Calculated properties

Si3Ge (P-4m2) with a substitutional N concentration of 2.5×10²⁰/cm³ (0.694% of Si lattice sites), ordered alloy, periodic array of neutral dopants, site next to 4 Si, undoped r2SCAN lattice, site symmetry m, no SOC / LAK on r²SCAN geometries (remark: not checked against measurements) / undoped-host energy of the Γ–Z conduction valley 0.33 of the way from Γ toward Z, measured from the CBM: 0.156 eV / shift on doping of the conduction valley located 0.33 of the way from Γ to Z relative to the conduction band minimum: 0.020 eV
amorphous SiO2 between TiN(001) electrodes with 1.7 more O per nm², O atom (bonded to 2 Si at 1.61 to 1.66 Å with an angle of 138°; 2.4 Å from the defect's centre; 3.7 Å into the amorphous SiO2 from the electrode's outer plane) at an O vacancy (1.9 Å into the amorphous SiO2 from the electrode's outer plane) in a stack / r²SCAN ΔSCF (remark: atoms' shifts narrowly missed their lab check; one small model of the interface; the shift's zero is unsure by a few tenths of an eV) / O 1s CLS vs. the mean BE 3–5.5 Å from the metal in defect-free a-SiO2: -0.99 eV
bare InAs(110) surface, surface As atom (bonded to H and 3 In; 0.4 Å below the adsorbate-free surface's top heavy atom) beside the adsorbed product of the step H2S → SH* + H* (H2S dissociates at a bond to H), adsorption density 0.64 nm⁻² / r²SCAN on r²SCAN+rVV10 geometries (remark: the product may have lower forms) / Bader charge on As in the ground state: -0.34 e / final-state partial charge on As from Bader analysis, including the charge of the core hole: -0.40 e
H2(a) → 2 H(a) over Rh(100) / harmonic transition-state theory on r²SCAN+rVV10//rev-vdW-DF2 (remark: the same calculation in rev-vdW-DF2 missed its lab check on barriers; it probably has a faster way to split; no saddle was found on the path) / log₁₀ of the forward rate constant kf (s⁻¹) at 200 °C: 12.3 / log₁₀ of the forward rate constant kf (s⁻¹) at 300 °C: 12.5 / log₁₀ of the forward rate constant kf (s⁻¹) at 400 °C: 12.6 / lg(k_rev/s⁻¹) at 300 °C, site-normalised, unit coverages: 4.9 / log10 of the probability of reaction per surface impingement from the gas at 300 °C: 0.0
Au (Fm-3m), dissolved Cr / optB86b-vdW on r²SCAN geometries (remark: the same calculation in r2SCAN missed its lab check on differences between solutes) / activation energy for vacancy-mediated diffusion at equilibrium, referenced to the most stable site: 1.52 eV
uncoated θ-TaN(0001) whose outermost layer is Ta, ordered monolayer of the carboxylic acid C19H38O2 (R-COOH → RCOO* + ½ H2, R = octadecyl), 3.84 molecules/nm², 2 per cell / rev-vdW-DF2 (remark: this kind of calculation missed its lab check; such changes were mostly too negative; a carboxylate has bent over, and binds through its carbon too; a packing with broken molecules is lower, so the layer may not last) / change in work function after coating (Δφ): -2.34 eV
bare TiC(100) surface, etch step SF6(g) → 2 F (each on 1 Ti) + SF4 (on 1 Ti), where the SF4 is held only through its F, with no bond from its S to the surface (SF6 breaking its S-F bond), lateral cell area of 1.21 nm² / RPBE//r²SCAN+rVV10 (remark: not checked against measurements; a lower path may exist) / reaction barrier with respect to the adsorbed reactant: 0.24 eV / transition-state energy vs. reactants at infinite separation: 0.45 eV / reverse activation energy: 2.70 eV / effective barrier, defined as the largest rise from any state to a later state: 0.45 eV
the Σ17 (530)[001] symmetric tilt grain boundary in diamond-cubic Ge / r²SCAN / largest interstitial void radius, measured to the nearest nucleus: 2.61 Å
cleavage of CH2N* into CH2* and N* on the Al/Cu-terminated (101) surface of θ-phase CuAl2 / r²SCAN+rVV10//rev-vdW-DF2 (remark: the same calculation in rev-vdW-DF2 missed its lab check) / activation energy (Ea) relative to the adsorbed reactant state: 1.38 eV
rutile GeO2 (P42/mnm, #136), Sb on the Ge site, charge-state-specific ground-state geometry / r²SCAN (remark: not checked against measurements) / lowest principal value of the elastic dipole tensor for q = +1, EF = E_VBM (positive = expansive): 8.5 eV / median eigenvalue of Pij for q = +1 and EF = Ev (positive = lattice expansion): 10.1 eV / largest principal elastic dipole component, q = +1, Fermi level referenced to and set at the VBM (positive sign for lattice dilation): 14.0 eV
(Sr, Ta) co-doped rutile TiO2 with 1 Sr and 2 Ta on Ti sites in 16 formula units, most stable configuration found, cell and ions fully relaxed, P1 symmetry, ideal rutile axes (a ≤ b) / LDA (remark: not checked against measurements; the rutile cell can't hold a distortion that may lower it) / lattice parameter along the a axis: 4.608 Å / b-axis length: 4.610 Å / cell length c: 2.991 Å / volume per formula unit: 31.76 Å³ / maximum absolute deviation of the lattice angles α, β, γ from 90°: 0.4 deg
interstitial H in amorphous In-Ge oxide (In:Ge = 5:1), 155-atom sample no. 6 / HSE06 (remark: a learned potential made the glass; not checked against measurements; the RPA puts such levels lower in energy) / (+1/-1) CTL below the CBM (minimum-energy site for each charge, hydridic H only at -1): -1.27 eV / thermodynamic (+1/-1) level measured downwards from the conduction band minimum, with the site optimized separately for each charge state: -1.08 eV
gas-phase dissociative electron attachment e⁻ + Ti(C5Me5)H3 → TiH3⁻ + C5Me5 / B2GP-PLYP-D3(BJ)//ωB97X-D3(BJ) (remark: not checked against measurements) / thermodynamic energy threshold E_thr at 0 K: 3.18 eV
CaF2 (Fm-3m), Y on Ca's site next to interstitial H, charge 0 / r²SCAN / F Bader charge averaged over 4 atoms located 2.0 Å from the center of the defect: -0.84 e / Ca Bader charge averaged over 2 atoms located 3.0 Å from the center of the defect: 1.69 e / F Bader charge averaged over 4 atoms located 3.2 Å from the center of the defect: -0.84 e / F Bader charge averaged over 4 atoms located 3.4 Å from the center of the defect: -0.84 e
amorphous Ga-Zn oxide (Ga:Zn = 1:2), O atom (neighbours Zn at 1.89 Å (which has 4 O), Zn at 1.93 Å (4 O), Zn at 1.98 Å (4 O), Zn at 2.07 Å (4 O); 3.54 Å from the defect) at an O vacancy holding two H (charge 0; as two H on metals; the missing O was bonded to 1 Ga and 3 Zn; nearest metals Ga at 1.8 Å, Zn at 2.1 Å, Zn at 2.2 Å, Zn at 3.1 Å and Zn at 3.2 Å) / HSE06 on r²SCAN geometries (remark: such values missed their lab check; a learned potential made the glass; includes a lasting rearrangement of the glass) / ¹⁷O quadrupolar coupling constant C_Q: 1.90 MHz / asymmetry parameter of the nuclear quadrupole interaction: 0.75
cubic BAs, K interstitial, in the lowest-lying minimum on its diffusion path / r²SCAN (remark: not checked against measurements) / triply degenerate eigenvalue of the elastic dipole tensor (q = +1, EF = Ev, > 0 for dilatation of the crystal): 27.9 eV
adsorbate-free Si(100) with tilted dimers in a p(2×2) arrangement, band of the rock of CH3 bonded to C (mixed with the C-C stretch of CH3 bonded to C; rock of CH3 bonded to N; the lower in wavenumber of 2 such; 3 modes per cell) at the reacting site after the step Hf(NEtMe)4 → Hf(NEtMe)3* + NEtMe*, lateral cell size 1.2 nm² / r²SCAN+rVV10 (remark: the product may have lower forms) / ω_harm (intensity-weighted mean): 1095 1/cm
InGaZnO4 (P2/m, #10), Al on the Zn site complexed with a Zn vacancy, cation-ordered structure, total magnetic moment 1 μB for q = 0 and 0 μB for q = -1 / DD-r²SCAN + one-dimensional multiphonon theory with HSE06 coupling (remark: one charge is never the lowest (negative U); the carrier changes its orbital on the way; such values missed their lab check badly, and real capture can be far faster) / direct multiphonon-emission cross section for conduction-band electron capture at 300 K, q = 0: 1.1e-18 cm²
non-crystalline In–Ga–Zn oxide with [In]:[Ga]:[Zn] = 1:2:1, Zn atom (neighbours O at 1.93, 2.05 and 2.31 Å; H at 1.60 Å; nearest metal Ga at 2.83 Å; 1.6 Å from the defect) at interstitial H (charge -1; as H on metal; nearest metals Zn at 1.6 Å, Zn at 1.8 Å, Zn at 2.9 Å, In at 3.3 Å and Ga at 3.5 Å) / r²SCAN ΔSCF (remark: not checked against measurements; a learned potential made the glass; usually not the lowest form at this charge; includes a lasting rearrangement of the glass; without the cell's charged background, about 0.2 eV higher per unit of positive charge) / EB(Zn 2p) − ⟨EB(Zn 2p, defect-free film)⟩: 0.46 eV
amorphous In-Zn oxide (In:Zn = 1:1), Zn atom (with a share of the trapped electrons; neighbours O at 1.89, 2.02 and 2.09 Å; nearest metal In at 2.63 Å; 2.06 Å from the defect) at an O vacancy with one H 2.0 Å away (charge -1; as H on metal; the missing O was bonded to 1 In and 3 Zn; the metals nearest to the vacant site are In at 1.6 Å, Zn at 1.9 Å, Zn at 2.1 Å, Zn at 2.6 Å and Zn at 3.3 Å) / r²SCAN (remark: a learned potential made the glass; it may ionize in a larger cell; metals trap two of the electrons, and in HSE06 such forms are almost never as stable as charge +1) / additional s electron count in the atom's sphere compared with its defect-free value: 0.07
OH-terminated α-cristobalite SiO2(101) with 4.9 single Si-OH groups per nm², band of the symmetric Si-C stretch of CH3 bonded to Si (mixed with the symmetric Si-O stretch of O bonded to two Si; one mode per cell) at the reacting site before the step O-SiMe3* + Al2Me6 → O-Al2Me5* + SiMe4 (earlier: SiMe3(NMe2) binds at O-H and loses NMe2 as HNMe2), lateral cell size 1.6 nm² / PBEsol (remark: not checked against measurements; less sure, as it couples to atoms that were held) / IR intensity per cell with the field normal to the surface: 1.0 km/mol
amorphous form of Ga2O3, Ga atom (bonded to 5 O; to 4 O without the defect; 3.98 Å from the defect) at interstitial H (charge -1; as H on metal; nearest metals Ga at 1.6 Å, Ga at 1.8 Å, Ga at 2.8 Å, Ga at 2.8 Å and Ga at 3.0 Å) / HSE06 on r²SCAN geometries (remark: such values missed their lab check; a learned potential made the glass; usually not the lowest form at this charge; includes a lasting rearrangement of the glass) / gallium-71 quadrupolar coupling C_Q: -16.3 MHz
zinc-blende InP (F-43m), Na on In's site, net spin 1 μB at charge -1 and 0 μB at charge -2 / HISS (remark: from an extrapolated curve; such barriers missed their lab check, and real ones can be far lower) / non-radiative electron-capture barrier by Marcus theory, starting from charge state -1: 0.29 eV / hole capture barrier Eb (classical, CCD, initial charge state q = -2): 0.11 eV / Marcus barrier for hole capture in charge state -2: 0.08 eV
(CH3)2NNH2* → N(CH3)2* + NH2* on Ru(0001) precovered with 9.8 O atoms/nm², simulation cell of 1.02 nm² in the surface plane / rev-vdW-DF2 (remark: this method missed its lab check on clean surfaces' barriers) / activation energy (Ea) relative to the adsorbed reactant state: 0.70 eV / change in apparent activation energy relative to the clean surface, both measured from the gas phase: 0.16 eV